{"compound": "gaseous Si(iPr)Cl3⁻", "system": "doublet, anion of: trichloro(isopropyl)silane", "method": "ωB97X-D3(BJ)", "Si–C interatomic distance (central atom to ligand) [angstrom]": 1.906, "center-to-ligand d_min(Si–Cl) [angstrom]": 2.124, "longest center-to-ligand Si–Cl distance [angstrom]": 2.296, "θ_min(C–Si–Cl) [deg]": 95, "maximum C–Si–Cl valence angle [deg]": 104, "min ∠Cl-Si-Cl [deg]": 98}
{"compound": "gaseous SiPh(OMe)3", "method": "PBE0-D3(BJ)", "r(Si-C) between the central atom and the ligand [angstrom]": 1.852, "r(Si-O) between the central atom and the ligand [angstrom]": 1.630, "IAO charge on the central Si [e]": 1.68, "Q_Bader of the central Si [e]": 3.18}
{"compound": "product-side complex on the gas-phase ligand-exchange pathway from In(CH3)3 + SiCl4 to In(CH3)2Cl + SiCl3CH3", "system": "multiplicity: singlet", "method": "ωB97X-D3(BJ)", "d(Si–C) for the bond formed by the reaction [angstrom]": 1.83, "Mayer bond order (MBO) of the Si–C bond created during the reaction": 1.20}
{"compound": "gas-phase ligand-exchange reaction SiHCl3 + Al(C2H5)3 → SiCl3CH2CH3 + AlH(C2H5)2", "method": "ωB97X-D3(BJ)", "distance between the newly bonded Si and C atoms in the first product [angstrom]": 1.84, "Mayer bond order between the newly bonded Si and C atoms in the first product": 1.13, "Si Hirshfeld charge (first product) [e]": 0.36, "length of the newly formed Al–H bond in the second product [angstrom]": 1.60, "Mayer's bond order for the new aluminum-hydrogen bond in the second-listed product": 0.95, "Hirshfeld charge of the aluminum atom in the second product [e]": 0.54}
{"compound": "gaseous SiMe2(OSiMe3)", "system": "name: dimethyl(trimethylsiloxo)silicon", "method": "ωB97X-D3(BJ)", "Si–C interatomic distance (central atom to ligand) [angstrom]": 1.880, "Si–O interatomic distance (central atom to ligand) [angstrom]": 1.645, "C-Si-C angle (at the central atom) [degrees]": 110, "smallest C-Si-O angle (at the central atom) [degrees]": 108, "largest C-Si-O angle (at the central atom) [degrees]": 110}
{"compound": "gaseous SiMe(NC4H8)⁻", "system": "doublet, anion of: methyl(pyrrolidino)silicon", "method": "ωB97X-D3(BJ)", "remark": "more diffuse functions might bind the anion more; the ion is at best metastable", "Si–C interatomic distance (central atom to ligand) [angstrom]": 1.951, "Si–N distance [angstrom]": 1.811, "C-Si-N bond angle [deg]": 97}
{"compound": "gas-phase ligand-exchange TS for Ir(CH2CHCH2)(CO)3 + SiH2Cl2 → IrCl(CO)3 + SiH2ClCH2CHCH2", "system": "on the singlet surface", "method": "ωB97X-D3(BJ)", "r(Si–C) for the bond being formed [angstrom]": 1.92, "Mayer bond order of the forming Si-C bond": 0.97}
{"compound": "transition state of the gas-phase protolysis Si(CH3)3(N(CH3)2) + HI → SiI(CH3)2(N(CH3)2) + CH4", "system": "on the singlet surface", "method": "ωB97X-D3(BJ)", "bond-breaking Si···C distance [angstrom]": 2.09, "bond order (Mayer) of the Si–C bond undergoing cleavage": 0.67, "bond-breaking H···I distance [angstrom]": 2.06, "bond order (Mayer) of the H–I bond undergoing cleavage": 0.50, "r(Si–I) for the bond being formed [angstrom]": 3.54, "Mayer bond order of the forming Si-I bond": 0.11}